First-principles data

| compound | space group | case | method | remark | result |
|---|---|---|---|---|---|
| Mn2SnS6 | C2/m | - | HISS | - | calculated band gap 0.4 eV |
| Co2C | Pnnm | - | PBEsol | - | calculated band gap 0.0 eV |
| NbW4Mo | C2/m | (100) surface, 7.8 Å film | HSE06 | doubtful: it includes the strain energy of another functional's geometry | surface energy 3.9 J/m² |
| Hg2Zn2STe3 | Cm | Al substituting for Zn (next to 4 Te), 1 of 8 replaced | SG4 | doubtful: it includes the strain energy of another functional's geometry | substitution energy 0.6 eV |